DFT results

Ga5Ti5Zn2 (C2/m) by rMS-RPBEl → density of states within about 0.4 eV of the Fermi level 0.568 states/eV per atom
ordered Sc1.5In0.5N (P63/mmc), P incorporated on the N sublattice, 25% P by HSE06 hybrid DFT → density of states within about 0.4 eV of the Fermi level 0.258 states/eV per atom
Al5V4 (I4/mmm) by vdW-DF2 → density of states within about 0.4 eV of the Fermi level 0.795 states/eV per atom
Al2Au3Sr3 (P21/m), Ag incorporated on the Au sublattice (8-fold site), 1 in 12 by r²SCAN+SOC → density of states within about 0.4 eV of the Fermi level 0.547 states/eV per atom
Ge2PS3Sc6 (P-1), Se incorporated on the S sublattice (site 1 of 2), 1 in 9 by HISS → density of states within about 0.4 eV of the Fermi level 0.166 states/eV per atom
BaBiSbZn (C2/m), neutral Sb vacancy, 32-atom cell by optB88-vdW → density of states within about 0.4 eV of the Fermi level 0.265 states/eV per atom
β-Ge2Mo by r²SCAN+SOC → density of states within about 0.4 eV of the Fermi level 0.201 states/eV per atom
ordered Ta5Ge2.5Si0.5 (I422), Ga incorporated on the Ge sublattice (9-fold site), 20% Ga by HSE06 hybrid DFT → density of states within about 0.4 eV of the Fermi level 0.237 states/eV per atom
HfNbO6Pb2 (I4mm), neutral antisite Nb on the Pb sublattice, 30-atom cell by DFT (PBEsol) → density of states within about 0.4 eV of the Fermi level 0.297 states/eV per atom
VMo2 (I4/mmm), neutral C interstitial, 27-atom cell by WC → density of states within about 0.4 eV of the Fermi level 0.584 states/eV per atom
Hf5TaRu6 (Immm), neutral Hf vacancy (site 3 of 3), 24-atom cell by MS0 → density of states within about 0.4 eV of the Fermi level 0.240 states/eV per atom
Hf2N4TiZr (P3m1) by TM → density of states within about 0.4 eV of the Fermi level 0.287 states/eV per atom
NiO2Sb (C2221), neutral antisite Ni on the Sb sublattice, 32-atom cell by r2SCAN meta-GGA → density of states within about 0.4 eV of the Fermi level 0.123 states/eV per atom, spin polarisation near the Fermi level -88.12 %, net spin moment of the cell 11.02 μB, largest spin moment on one atom 1.503 μB
AuInMg2 (P4/mmm), neutral interstitial B, 32-atom cell by DFT (PBEsol) → density of states within about 0.4 eV of the Fermi level 0.341 states/eV per atom
H3Pu (P-3m1), Sc incorporated on the Pu sublattice, 1 in 12 by optB86b-vdW → density of states within about 0.4 eV of the Fermi level 0.952 states/eV per atom, spin polarisation near the Fermi level 8.86 %, net spin moment of the cell 4.932 μB, largest spin moment on one atom 4.796 μB
Fe5Gd (P6/mmm), neutral Fe vacancy (6-fold site), 36-atom cell by PBEsol+U+SOC → density of states within about 0.4 eV of the Fermi level 1.091 states/eV per atom, net spin moment of the cell 10.19 μB, largest spin moment on one atom 7.004 μB, largest orbital moment on one atom, in size 0.048 μB
L12 GeNi3 by WC → density of states within about 0.4 eV of the Fermi level 0.680 states/eV per atom
Al4W (Cm) by DFT-LDA → density of states within about 0.4 eV of the Fermi level 0.334 states/eV per atom
Mo3S8Ti (Pmm2), neutral interstitial O, 24-atom cell by r²SCAN+D3(BJ) → density of states within about 0.4 eV of the Fermi level 0.222 states/eV per atom
GeV7 (I4/mmm), neutral antisite Ge on the vanadium sublattice (site 2 of 3), 32-atom cell by HSE06 hybrid DFT → density of states within about 0.4 eV of the Fermi level 0.655 states/eV per atom
Au2Ba5Rh (Pbam) by HSE12 → density of states within about 0.4 eV of the Fermi level 0.537 states/eV per atom
Cl12Sc7 (R-3), Al incorporated on the Sc sublattice (6-fold site), 1 in 14 by r2SCAN meta-GGA → density of states within about 0.4 eV of the Fermi level 0.684 states/eV per atom
Mn3Nb2Pt (R-3m), neutral antisite Mn on the Pt sublattice, 24-atom cell by DFT (PBEsol) → density of states within about 0.4 eV of the Fermi level 1.204 states/eV per atom, spin polarisation near the Fermi level -0.77 %, largest spin moment on one atom 1.149 μB
Hf12In3Ga (P4/mmm) by DFT (PBEsol) → density of states within about 0.4 eV of the Fermi level 0.795 states/eV per atom
Ba4Sr4Ca5 (P-1), neutral Ca-on-Ba antisite, 26-atom cell by DFT (PBEsol) → density of states within about 0.4 eV of the Fermi level 1.518 states/eV per atom
ordered W0.1Mo0.9 (P4/mmm) by optPBE-vdW → density of states within about 0.4 eV of the Fermi level 0.653 states/eV per atom
V3GaC2 (P63/mmc) by DFT-LDA → density of states within about 0.4 eV of the Fermi level 0.560 states/eV per atom
ordered Hf0.5Ti1.5C (P-3m1), Mn incorporated on the Hf sublattice, 25% Mn by r2SCAN meta-GGA → density of states within about 0.4 eV of the Fermi level 0.725 states/eV per atom, spin polarisation near the Fermi level 0.10 %, net spin moment of the cell 3.079 μB, largest spin moment on one atom 2.750 μB
HfIrRhSc (F-43m), neutral Rh vacancy, 32-atom cell by r2SCAN meta-GGA → density of states within about 0.4 eV of the Fermi level 0.527 states/eV per atom
RuSn2 (I4/mcm), Pd substituting for Ru, 1 in 8 by mBEEF → density of states within about 0.4 eV of the Fermi level 0.548 states/eV per atom
Ni12ZnSb3 (P4/mmm) by DFT-LDA → density of states within about 0.4 eV of the Fermi level 0.797 states/eV per atom
Ag2AlCa5 (Fmmm) by MGGAC → density of states within about 0.4 eV of the Fermi level 0.595 states/eV per atom